Simulation summary

Within PBEsol, Nb2ZrScN4 in R-3m is found to have a net magnetic moment μ of 0.0 Bohr magnetons per atom. V3CaO8 in P21/m was studied in r²SCAN+U (remark: the magnetic order is undecided), where its net magnetic moment μ equals 0.1 Bohr magnetons per atom. Zn8Mg19N18 in P31m was studied in r²SCAN, where its net magnetic moment μ equals 0.0 Bohr magnetons per atom. Mg2Na3KSi2S8 in P422 was studied in r²SCAN+rVV10, where its net magnetic moment μ equals 0.0 Bohr magnetons per atom. SnCd2GeP4 in I-4 was studied in r²SCAN, where its net magnetic moment μ equals 0.0 Bohr magnetons per atom. RuMgLa4 in F-43m was studied in r²SCAN, where its net magnetic moment μ equals 0.0 Bohr magnetons per atom. In9Ca in P63mc was studied in PBEsol, where its net magnetic moment μ equals 0.0 Bohr magnetons per atom. wurtzite aluminum arsenide in P63mc was studied in r²SCAN+rVV10, where its net magnetic moment μ equals 0.0 Bohr magnetons per atom. Within r²SCAN, AcAs in Fm-3m is found to have a net magnetic moment μ of 0.0 Bohr magnetons per atom. IrGaPtTeS2 in P21 was studied in HSE06, where its net magnetic moment μ equals 0.0 Bohr magnetons per atom. Within rev-vdW-DF2, Sb2Te in P21/m is found to have a net magnetic moment μ of 0.0 Bohr magnetons per atom. Within r²SCAN+rVV10, NaAl(CN2)2 in Pnma is found to have a net magnetic moment μ of 0.0 Bohr magnetons per atom.